Computed values

[HSE06] Ir5Cu (space group P4/mmm, No. 123): N(E) within ~0.2 eV of E_F = 0.686 states/eV per atom
[mBEEF] WC-type zirconium monotelluride, under biaxial strain of +1.6% in the (10-10) plane: N(E) within ~0.2 eV of E_F = 0.133 states/eV per atom, strain energy per atom = 5.952 meV per atom, mean biaxial stress (tension positive) = 2.679 GPa
[HSE06] NbIrIn (space group P-62m): N(E) within ~0.2 eV of E_F = 0.309 states/eV per atom
[optPBE-vdW] Ti3NbCN3 (space group R3m, No. 160): N(E) within ~0.2 eV of E_F = 0.389 states/eV per atom